First-principles data

crystal & symmetry & case & theory & remark & result \\
\hline
Cu5Zn2 & C2/m, monoclinic & - & PET-OMat-S (machine-learned potential) & - & heat of formation -0.05 eV/atom \\
2H-WS2 & P63/mmc & neutral S vacancy, 24-atom cell, S-rich & optB88-vdW & doubtful: it includes the strain energy of another functional's geometry & energy of formation 3.33 eV \\